Calculated properties

hexagonal GaN, Al–Be defect pair (Al_Ga–Be_Ga), charge 0, spin 1/2, about Cs symmetry, nucleus: N with 1 Al at 1.89 Å and 2 Ga at 1.94 Å, with the most spin / r²SCAN on HSE06 geometries (remark: in a test radical the isotropic part was over 25% off the all-electron value) / isotropic part of the nitrogen-14 hyperfine tensor: 49.0 MHz / ¹⁴N anisotropic hyperfine constant b (A∥ = a + 2b): 34.4 MHz
wurtzite AlN (P6₃mc), substitutional Pd impurity at the Al site (Pd_Al), charge -1, spin 1, about Cs symmetry, nucleus: N with 4 Al at 1.90 to 1.91 Å, 3.04 Å from the atom with the most spin / r²SCAN on HSE06 geometries (remark: in a test radical the isotropic part was over 25% off the all-electron value) / isotropic part of the nitrogen-14 hyperfine tensor: 4.96 MHz / ¹⁴N anisotropic hyperfine constant b (A∥ = a + 2b): 0.85 MHz
h-BN (P63/mmc), Be on B's site next to Be on B's site, at the measured lattice, charge -1, spin 1/2, about C2 symmetry, nucleus: N with 1 B at 1.41 Å and 2 Be at 1.58 Å, with the most spin / r²SCAN on HSE06 geometries (remark: in a test radical the isotropic part was over 25% off the all-electron value) / isotropic part of the nitrogen-14 hyperfine tensor: 35.7 MHz / ¹⁴N anisotropic hyperfine constant b (A∥ = a + 2b): 33.3 MHz